First-principles data

We ran r²SCAN ΔSCF on an O atom (of a hydroxyl; neighbours Zn at 2.12 Å (which has 4 O), In at 2.25 Å (5 O), In at 2.40 Å (6 O); H at 0.970 Å; 0.97 Å from the defect) at interstitial H (charge +1; as a hydroxyl; nearest metals In at 2.8 Å, Zn at 2.9 Å, In at 3.0 Å, Zn at 3.0 Å and In at 3.1 Å) in amorphous InGaZnO4 of low density (5.24 g/cm³) (remark: a learned potential made the glass; includes a lasting rearrangement of the glass; without the cell's charged background, about 0.2 eV higher per unit of positive charge) and found that its core-electron binding energy shift ΔCEBE of O 1s from the O mean in the defect-free film is 0.66 eV.